DFT results

At the r2SCAN's bands fitted to HSE06's (with spin-orbit coupling) level, tetragonal ordered LiIn0.5Al0.5Te2 (I-4) shows a band gap of the bands used, in HSE06 with spin-orbit coupling of 2.29 eV.

At the r2SCAN's bands fitted to HSE06's (with spin-orbit coupling) level, β-InSe (P63/mmc) shows a band gap of the bands used, in HSE06 with spin-orbit coupling of 1.18 eV.

According to r2SCAN's bands fitted to HSE06's (with spin-orbit coupling), half-Heusler TiPtGe (F-43m) has a band gap of the bands used, in HSE06 with spin-orbit coupling of 1.52 eV.

According to r2SCAN's bands fitted to HSE06's (with spin-orbit coupling), chalcopyrite SnMgAs2 (temperature: 900, bands: hse06, carriers: electrons, doping: 19) has a band gap of the bands used, in HSE06 with spin-orbit coupling of 1.20 eV.

At the r2SCAN's bands fitted to HSE06's (with spin-orbit coupling) level, AgZnGaS3 (Cc) (temperature: 300, bands: hse06, carriers: holes, doping: 19) shows a band gap of the bands used, in HSE06 with spin-orbit coupling of 2.29 eV.

At the r2SCAN's bands fitted to HSE06's (with spin-orbit coupling) level, BaSe2S (P21) (temperature: 300, bands: hse06, carriers: holes, doping: 19) shows a band gap of the bands used, in HSE06 with spin-orbit coupling of 2.04 eV.

At the r2SCAN's bands fitted to HSE06's (with spin-orbit coupling) level, Li2SnS3 (C2/c) shows a band gap of the bands used, in HSE06 with spin-orbit coupling of 2.30 eV.

At the r2SCAN's bands fitted to HSE06's (with spin-orbit coupling) level, arsenopyrite-type FeAsTe shows a band gap of the bands used, in HSE06 with spin-orbit coupling of 1.48 eV.

At the r2SCAN's bands fitted to HSE06's (with spin-orbit coupling) level, monoclinic ordered SnTe0.25S0.75 (Pm) shows a band gap of the bands used, in HSE06 with spin-orbit coupling of 0.67 eV.

According to r2SCAN's bands fitted to HSE06's (with spin-orbit coupling), BaSr3Bi2O (I4mm) (temperature: 600, bands: hse06, carriers: electrons, doping: 19) has a band gap of the bands used, in HSE06 with spin-orbit coupling of 0.68 eV.

At the r2SCAN's bands fitted to HSE06's (with spin-orbit coupling) level, monoclinic BiSb3Te6 (Pm) shows a band gap of the bands used, in HSE06 with spin-orbit coupling of 0.13 eV.

According to r2SCAN's bands fitted to HSE06's (with spin-orbit coupling), hexagonal NbKSe2 (P63/mmc) has a band gap of the bands used, in HSE06 with spin-orbit coupling of 1.22 eV.